DFT results

Q: What does LC-ωPBE give for a Si dangling bond (back-bonded to two Ge and one O) near the HfO₂/SiO₂/Si₀.₇₅Ge₀.₂₅(001) interface with Si₀.₇₅Ge₀.₂₅ strained to Si (0.4 Å into the Si0.75Ge0.25 from interface 4, the lower (001) face of Si0.75Ge0.25 against SiO2, total charge 0, reaction: among the atoms of Si• + H2S, a step that breaks Hf-S and forms Si-S and Hf-H) (remark: one path at one site in one model; not checked against measurements)?
A: The initial-state energy, E_IS, with the lone neutral dangling bond and H₂S in the gas phase as the energy zero is -0.38 eV and the final-state energy on the reaction path, measured from the unreacted neutral dangling bond and isolated H₂S is 0.22 eV.

Task: estimate the r2SCAN result for a carbon dangling bond (C on a top-layer Si site, with three C neighbors) near the interface between SiO₂ and the polar faces of 4H-SiC (model 4) (0.9 Å into the 4H-SiC from interface 1, the Si face, (0001), of 4H-SiC against SiO2, total charge 0, reaction: C• + H2S → C-SH + H) (remark: one path at one site in one model; the released atom ends up bonded, not free; not checked against measurements).
Answer: initial-state energy, E_IS, with the lone neutral dangling bond and H₂S in the gas phase as the energy zero 1.17 eV, transition-state energy relative to the isolated neutral dangling bond and gas-phase H₂S 2.21 eV and final-state energy on the reaction path, measured from the unreacted neutral dangling bond and isolated H₂S -0.09 eV